{"formula": "La₂Y₃TaWO₁₂", "sg": "C2", "case": "(001) facet", "xc": "r2SCAN", "remark": "may be polar", "surface energy [J/m²]": 1.3}
{"formula": "BiRh₂Te₃", "sg": "P2₁/m", "xc": "r2SCAN", "volume [Å³ per atom]": 25}